bare Pt(111), ordered monolayer of the alcohol C18H38O (R-OH → RO* + ½ H2, R = octadecyl), 5 molecules per nm², 1 per cell
functional: rev-vdW-DF2
number of gauche torsions along the tails, Ng: 0 per cell
mean molecule–substrate bond count: 1 per molecule
O_ads–Pt_surf bond distance: 2.03 angstrom

bare CoSi2(111), ending in a Si-Co-Si trilayer, ordered monolayer of the carboxylic acid C11H5F17O2 (R-COOH → RCOO* + ½ H2, R = 1H,1H,2H,2H-perfluorodecyl), 3.28 molecules/nm², 2 per cell
functional: rev-vdW-DF2
number of gauche torsions along the tails, Ng: 0 per cell
mean molecule–substrate bond count: 2 per molecule
average O–Si bond length (molecule–surface): 1.83 angstrom
O_ads–Co_surf bond distance: 2.01 angstrom

bare TiN(100), ordered monolayer of the carboxylic acid C13H23F3O2 (R-COOH → RCOO* + ½ H2, R = 12,12,12-trifluorododecyl), 3.2 molecules per nm², 2 per cell
functional: rev-vdW-DF2
number of gauche torsions along the tails, Ng: 0 per cell
mean molecule–substrate bond count: 2 per molecule
average O–Ti bond length (molecule–surface): 2.09 angstrom

(111) face of bare iridium, ordered monolayer of the thiol C11H24OS (R-SH → RS* + ½ H2, R = 11-hydroxyundecyl), 5.24 molecules/nm², 1 per cell
functional: rev-vdW-DF2
number of gauche torsions along the tails, Ng: 0 per cell
mean molecule–substrate bond count: 2 per molecule
average S–Ir bond length (molecule–surface): 2.35 angstrom

(0001) face of bare cobalt, ordered monolayer of the carboxylic acid C7H5F9O2 (R-COOH → RCOO* + ½ H2, R = 1H,1H,2H,2H-perfluorohexyl), 3.81 molecules/nm², 2 per cell
functional: rev-vdW-DF2
number of gauche torsions along the tails, Ng: 0 per cell
mean molecule–substrate bond count: 2 per molecule
average O–Co bond length (molecule–surface): 1.97 angstrom

adsorbate-free GaN(10-10), ordered monolayer of the sulfonic acid C12H26O3S (R-SO3H → RSO3* + H*, R = dodecyl, H* on a surface anion), 3.04 molecules/nm², 1 per cell
functional: rev-vdW-DF2
number of gauche torsions along the tails, Ng: 0 per cell
mean molecule–substrate bond count: 2 per molecule
average O–Ga bond length (molecule–surface): 2.00 angstrom

adsorbate-free MgO(100), ordered monolayer of the thiol C18H38S (R-SH → RS* + H*, R = octadecyl, H* on a surface anion), 3.25 molecules/nm², 2 per cell
functional: rev-vdW-DF2
remark: protons moved, so the layer isn't quite the equation's product
number of gauche torsions along the tails, Ng: 0 per cell
mean molecule–substrate bond count: 1 per molecule
average S–Mg bond length (molecule–surface): 2.69 angstrom

anatase-type TiO2 with a clean exposed (101) plane, ordered monolayer of the sulfonic acid C10H5F17O3S (R-SO3H → RSO3* + H*, R = 1H,1H,2H,2H-perfluorodecyl, H* on a surface anion), 3.45 molecules/nm², 2 per cell
functional: rev-vdW-DF2
number of gauche torsions along the tails, Ng: 0 per cell
mean molecule–substrate bond count: 1.5 per molecule
average O–Ti bond length (molecule–surface): 2.07 angstrom

adsorbate-free RuAl(110), ordered monolayer of the alcohol C8H18O (R-OH → RO* + ½ H2, R = octyl), 3.99 molecules/nm², 1 per cell
functional: rev-vdW-DF2
remark: r2SCAN+rVV10's magnetism here may be an artefact
number of gauche torsions along the tails, Ng: 0 per cell
mean molecule–substrate bond count: 3 per molecule
average O–Al bond length (molecule–surface): 2.00 angstrom
O_ads–Ru_surf bond distance: 2.35 angstrom